Computed values

the reaction BH* → B* + H* on Mo(110) precovered with 8.9 Cl per nm², 1.12 nm² cell
functional: rev-vdW-DF2
remark: the barrier may be too high, as the path starts above the reactants' lowest state; the layer rearranges into a higher form than its reference, and a lower one may exist
TS B···H distance (bond cleavage): 1.75 Å
ν_imag of the transition state (magnitude, slab frozen): 755 cm-1
Bader charge on the adsorbate in the transition state (net): -0.94 e
ΔE_ZPE‡ for the forward reaction: -0.05 eV